compound & theory & valence offset (film less substrate) [eV] & conduction offset (film less substrate) [eV] \\
\hline
C2/m HgCdO2(100)/Pmn21 Cu2HgSiSe4(110) stack & r²SCAN+rVV10 with HSE06 band edges & -1.19 & -0.383 \\